First-principles data

| formula | space group | functional | a [Å] | c-axis lattice parameter [Å] | crystal density [g cm⁻³] | mean NN distance [Å] | shortest nearest-neighbor distance [Å] |
|---|---|---|---|---|---|---|---|
| YPt2Ga | P63/mmc | r2SCAN | 4.347 | 9.116 | 12.22 | 2.700 | 2.622 |